crystal & symmetry & functional & atomic volume [Å³ per atom] \\
\hline
Ti2Pt2Ag & P4/mbm & r²SCAN & 16.5 \\
triclinic ScTaNb$_4$ & P$\bar{1}$ & r²SCAN & 18.8 \\
Sc2CoP & P21/m & r²SCAN & 16.4 \\
NbO2I & Pnma & r²SCAN+rVV10 & 19.3 \\
hexagonal Y$_3$ZnGa$_3$Ge$_2$ & P$\bar{6}$2m & r²SCAN & 20.0 \\
monoclinic Tl$_2$AuF$_8$ & C2/m & r²SCAN & 14.2 \\
Zr3C2 & Fddd & r²SCAN & 15.7 \\
Zr6VGa2 & P-62m & r²SCAN & 20.8 \\